{"formula": "Zn(0001) on TiO2-ended BaTiO3(001) (cubic perovskite structure)", "xc": "r2SCAN+rVV10", "remark": "this method failed a lab check: a work of adhesion's change between two substrates", "wetting angle θ [deg]": 86}
{"formula": "Mo-ended CuAl2-structured Mo₂B(001) with a TiN(001) overlayer", "xc": "r2SCAN+rVV10", "wetting angle θ [deg]": 50}
{"formula": "B-ended aluminium diboride-structured ZrB₂(0001) with an Ir(111) overlayer", "xc": "r2SCAN+rVV10", "remark": "this method failed its lab check", "wetting angle θ [deg]": 42}
{"formula": "Al-ended aluminium diboride-structured AlB₂(10−14) with an AgMg(110) overlayer", "xc": "r2SCAN+rVV10", "remark": "this method failed its lab check", "wetting angle θ [deg]": 28}
{"formula": "Si-ended W5Si3-structured Mo₅Si₃(110) with an Au(001) overlayer", "xc": "r2SCAN+rVV10", "wetting angle θ [deg]": 40}
{"formula": "BaO-ended cubic perovskite-structured BaSnO₃(001) with a Bi(0001) overlayer", "xc": "r2SCAN+rVV10", "remark": "this method failed a lab check: a work of adhesion's change between two substrates", "wetting angle θ [deg]": 84}
{"formula": "Ru-ended caesium chloride-structured RuSi(111) with a TiN(001) overlayer", "xc": "r2SCAN+rVV10", "wetting angle θ [deg]": 73}
{"formula": "TiO₂(101) (rutile type) with a Cd(0001) overlayer", "xc": "r2SCAN+rVV10", "remark": "this method failed a lab check: a work of adhesion's change between two substrates", "wetting angle θ [deg]": 77}
{"formula": "Ga₂O₃(010) (β-gallia type) with a Zn(0001) overlayer", "xc": "r2SCAN+rVV10", "remark": "this method failed a lab check: a work of adhesion's change between two substrates", "wetting angle θ [deg]": 32}
{"formula": "Sc(0001) on Sc-ended ScB2(0001) (aluminium diboride structure)", "xc": "r2SCAN+rVV10", "wetting angle θ [deg]": 37}
{"formula": "ζ-Fe2N-structured W₂C(111) with a NiAl(110) overlayer", "xc": "r2SCAN+rVV10", "wetting angle θ [deg]": 53}
{"formula": "N-ended δ-MoN-structured MoN(11−20) with a TiN(001) overlayer", "xc": "r2SCAN+rVV10", "wetting angle θ [deg]": 86}